HISS predicts that the (0001) facet of Fe<sub>4</sub>CoAl<sub>2</sub> in R-3m (5.8 Å slab) (remark: doubtful) has a work function φ of 3.78 eV.